Crystal & Case & Theory & Remark & Result \\
\hline
the reaction MoOCl3* → MoCl3* + O* on Mo(110) precovered with 8.0 Cl per nm² & 1.12 nm² cell & harmonic transition-state theory on RPBE//rev-vdW-DF2 & the layer rearranges into a higher form than its reference, and a lower one may exist; may be too fast, as any rise to the separated fragments isn't counted & log10 of the reactive uptake coefficient at 300 °C, excluding site blocking by the layer -30.5 \\
the reaction HCOOH* → HCO* + OH* on Ir(111) precovered with 2.9 CH2CHCH2 per nm² & 1.03 nm² cell & harmonic transition-state theory on optB88-vdW//rev-vdW-DF2 & the same calculation in rev-vdW-DF2 missed its lab check on clean surfaces' barriers; any barrier to entering the layer is left out & log10 of the reactive uptake coefficient at 300 °C, excluding site blocking by the layer -2.5 \\
elementary step (CH₃)₃CNH₂* → CH₃C(CH₂)(CH₃)NH₂* + H* on CO-covered Ru(0001) with 7.9 preadsorbed CO per nm² & simulation cell of 1.02 nm² in the surface plane & harmonic transition-state theory on rev-vdW-DF2 & this method missed its lab check on clean surfaces' barriers; any barrier to entering the layer is left out; may be too fast, as any rise to the separated fragments isn't counted & log10 of the reactive uptake coefficient at 300 °C, excluding site blocking by the layer 0.0 \\
surface reaction Rh(CH₂CHCH₂)₃(ads) → Rh(CH₂CHCH₂)₂(ads) + CH₂CHCH₂(ads) on CO-covered Rh(211) (7.3 CO per nm²) & simulation cell of 1.78 nm² in the surface plane & harmonic transition-state theory on optB88-vdW//rev-vdW-DF2 & the same calculation in rev-vdW-DF2 missed its lab check on clean surfaces' barriers; any barrier to entering the layer is left out; may be too fast, as any rise to the separated fragments isn't counted & log10 of the reactive uptake coefficient at 300 °C, excluding site blocking by the layer 0.0 \\
SiCl₄* → SiCl₃* + Cl* step on Si-terminated t-MoSi₂(112) at a N(CH₃)₂ precoverage of 4.0 nm⁻² & simulation cell of 1.24 nm² in the surface plane & harmonic transition-state theory on RPBE//rev-vdW-DF2 & the barrier may be too low, as DFT didn't follow the whole path; may be too fast, as any rise to the separated fragments isn't counted & log10 of the reactive uptake coefficient at 300 °C, excluding site blocking by the layer -15.5 \\
NbCl₅* dissociation into NbCl₄* and Cl* on Si-terminated NbSi₂(10-12) with 16.9 preadsorbed Nb atoms per nm² & simulation cell of 1.53 nm² in the surface plane & harmonic transition-state theory on optB88-vdW//rev-vdW-DF2 & the same calculation in rev-vdW-DF2 missed its lab check on clean surfaces' barriers; the surface itself rearranges; counts from the reactant's rearranged layer; the top may be too high, as its layer is in a higher form than the reactant's; the layer is metastable; only an estimate, as no saddle converged; may be too fast, as any rise to the separated fragments isn't counted & log10 of the probability of reaction per surface impingement from the gas at 300 °C 0.0 \\